Simulation summary

- amorphous InGaZnO4 with a low mass density of 4.75 g cm⁻³, metal with a share of the trapped electrons at an O vacancy holding one H (charge -1; with two electrons trapped on metals): HSE06 on r2SCAN geometries (remark: such values missed their lab check; a learned potential made the glass; some sites may ionize in a larger cell; some sites aren't minima in HSE06; most sites are probably less stable than at charge +1) size of the quadrupole coupling C_Q of ⁷¹Ga (mean over 5 sites where that is Ga) 24.9 MHz, size of the quadrupole coupling C_Q of ⁷¹Ga (lowest of 5 sites where that is Ga) 10.1 MHz, size of the quadrupole coupling C_Q of ⁷¹Ga (highest of 5 sites where that is Ga) 53.2 MHz, scatter (1σ) of the size of the quadrupole coupling C_Q of ⁷¹Ga (over 5 sites where that is Ga) 17.8 MHz